r2SCAN on HSE06 geometries gives a carbon–germanium defect pair (C_N–Ge_Al) in wurtzite AlN (space group P6₃mc, hexagonal) (charge -1, spin 1/2, about Cs symmetry, nucleus: N with 3 Al at 1.85 to 1.87 Å and 1 Ge at 2.02 Å, 2.02 Å from the atom with the most spin, mean of 2 alike) (remark: this charge is never the stable one) a C_Q(¹⁴N) of 1.24 MHz and a Voronoi spin population of the atom of 0.142 electrons.